Computed values

the reaction C2H2* → CHC* + H* on Mo(110) precovered with 10.7 O per nm² (1.12 nm² cell) was studied in r²SCAN+rVV10//rev-vdW-DF2 (remark: the same calculation in rev-vdW-DF2 missed its lab check on clean surfaces' barriers; the layer rearranges into a lower form than its reference; the layer has a lower arrangement that the search missed; the layer rearranges into a higher form than its reference, and a lower one may exist), where its reverse activation barrier from the separately adsorbed products equals 0.96 eV.
the reaction HCOOH* → HCOO* + H* on Rh(111) precovered with 6.0 Cl per nm² (1.01 nm² cell) was studied in RPBE//rev-vdW-DF2, where its reverse activation barrier from the separately adsorbed products equals 0.60 eV and its energy of the transition state less that on the clean surface, both relative to the gas equals 0.40 eV.